Computed values

| Compound | Symmetry | System | Functional | Remark | Result |
|---|---|---|---|---|---|
| Ti5Te4 | I4/m | (110) surface, 14.3 Å film | DFT (PBEsol) | - | calculated band gap 0.0 eV |
| VOF | Pnma, orthorhombic | (001) face, 10.3 Å thick layer | MACE-MPA-0 (machine-learned potential) | - | surface energy 1.8 J/m2 |
| BaSrSiO4 | P21/m, monoclinic | neutral Sr-site vacancy, relative to the pure elements, supercell of 28 atoms | r2SCAN+D4 | - | formation energy 9.3 eV |
| Sn4Ge6S2Te5Se3 | Pm, monoclinic | - | optB86b-vdW | - | median energy of the optical transitions 1.714 eV; energy of mixing from Sn2Ge3SSe4 and Sn2Ge3STe4 in the R3m structure 12.99 meV/atom |
| V5Ge | Cmmm | (010) surface, 18.4 Å film | HSEsol+SOC | doubtful: it includes the strain energy of another functional's geometry | surface energy 3.5 J/m2 |
| chalcopyrite GaAlAs2 | I-42d | - | HISS+SOC | - | calculated smallest direct gap 2.234 eV |
| HfV2Mo3Si3 | Amm2, orthorhombic | - | DFT (PBEsol) | - | calculated band gap 0.0 eV |
| Zr2N2O | C2/m, monoclinic | (100) face, 9.5 Å thick layer | r2SCAN+D3(BJ)-ATM | - | surface energy 1.3 J/m2 |